We ran PET-OMAD-S (machine-learned potential) on BaScAu$_2$Ga$_2$ (P$\bar{3}$m1, trigonal) and found that its volume is 22 Å³ per atom.

We ran HSE06 on Al$_2$SbBi (I$\bar{4}$2d, tetragonal) (remark: doubtful: it includes the strain energy of another functional's geometry) and found that its formation energy is -0.2 eV per atom.

When MgNb$_2$Ni$_3$ (P4/mmm, tetragonal) is calculated with PBEsol, the elastic constant C33 is 222.8 GPa, the elastic constant C44 is 100.3 GPa, the Poisson's ratio (Hill average) is 0.329, the longitudinal speed of sound in a polycrystal is 5.517 km/s, the transverse speed of sound in a polycrystal is 2.787 km/s and the elastic Debye temperature is 388.7 K.

We ran PBEsol on CaGa$_2$S$_3$Se (P1, triclinic) and found that its lowest optical phonon at the zone centre (negative if imaginary) is 85.80 cm⁻¹, its mean electronic relative permittivity is 5.965 and its long-wavelength refractive index (mean over directions) is 2.442.

When tetragonal Li2RbOCl (P4/mmm, no. 123) is calculated with r2SCAN, the volume is 20 Å³ per atom.

We ran mBJ on K$_2$CaH$_3$F (Immm, orthorhombic) ((001) biaxial strain, ε = +1%) and found that its calculated smallest direct gap is 5.712 eV.

We ran LDA on NiSiP$_2$ (P$\bar{4}$m2, tetragonal) and found that its lowest optical phonon at the zone centre (negative if imaginary) is 137.1 cm⁻¹.

We ran PBEsol on Zn$_2$GeSiSb$_4$ (I$\bar{4}$2m, tetragonal) and found that its formation energy is 0.1 eV per atom.

We ran PET-MAD-S 1.6 (machine-learned potential) on BaCdBiF (P4/nmm, tetragonal) and found that its volume is 27 Å³ per atom.

We ran r2SCAN on Sn6S5Se (P-3m1) (remark: without LO-TO splitting) and found that its highest zone-center phonon is 226 cm⁻¹.

When TaTiCo$_6$ (P4/mmm, tetragonal) is calculated with MACE-MPA-0 (machine-learned potential), the elastic constant C44 is 142.8 GPa, the Poisson's ratio (Hill average) is 0.300, the longitudinal speed of sound in a polycrystal is 5.799 km/s, the transverse speed of sound in a polycrystal is 3.100 km/s and the elastic Debye temperature is 451.2 K.

When NbNi$_2$Cu (I4/mmm, tetragonal) is calculated with LDA, the volume is 12 Å³ per atom.

When Cu$_4$TiTe$_4$ (I$\bar{4}$2m, tetragonal) is calculated with r2SCAN, the volume is 24 Å³ per atom.

When TlVOBr$_3$Cl (P1, triclinic) is calculated with PBEsol, the calculated band gap is 0.3 eV.

When BaCa$_4$Cd (P4/mmm, tetragonal) (under biaxial strain of +3% in the (001) plane, other dimensions fixed) is calculated with HSE06 (remark: without LO-TO splitting), the highest zone-center phonon is 157 cm⁻¹.

We ran PBEsol on Hf$_2$Al (I4/mmm, tetragonal) (remark: without LO-TO splitting) and found that its highest zone-center phonon is 271 cm⁻¹.

We ran r2SCAN on MgCdZnWO$_6$ (R3, rhombohedral) and found that its formation energy is -2.1 eV per atom.

We ran r2SCAN on MgCdZnTe$_3$ (Cm, monoclinic) and found that its hole mass (harmonic mean over directions) is 0.332 m_e.

When ZnInAlSeTe$_3$ (P1, triclinic) is calculated with vdW-DF2, the formation energy is -0.6 eV per atom.

When Ta4N3 (I4/mmm) (+1.6% uniaxial strain along [001]) is calculated with TM, the density of states within about 0.2 eV of the Fermi level is 0.299 states/eV per atom.

When MgLuAlO$_4$ (Imma, orthorhombic) (+2% uniaxial strain parallel to [010]) is calculated with r²SCAN+D3(BJ)-ATM, the calculated band gap is 3.7 eV.

When Ca2CuO2F2 (I4/mmm) is calculated with HSE06, the density of states within about 0.2 eV of the Fermi level is 0.084 states/eV per atom.

When Be2Zn3CdSe2Te4 (C2) (+1% uniaxial strain along [100]) is calculated with HSE06, the calculated band gap is 2.2 eV.

When Ta$_{10}$CoIr (C2/m, monoclinic) is calculated with r2SCAN, the mean distance from Ir to its 8 nearest neighbours is 2.794 Å and the mean distance from Co to its 8 nearest neighbours is 2.765 Å.